When MeOH adsorbed on fluorinated bixbyite In2O3(111), with 10.1 F per nm² (coverage 0.56 per nm², intact) is calculated with r²SCAN+rVV10 (remark: one of several forms of this termination), the shortest bond from adsorbate O to surface In is 2.21 Å, the d_min(H···F) for O-H···F hydrogen bonds donated by the adsorbate is 1.77 Å, the largest change in C–O bond distance upon adsorption is 0.030 Å, the largest change in O–H bond distance upon adsorption is 0.018 Å and the largest change in C–H bond distance upon adsorption is -0.006 Å.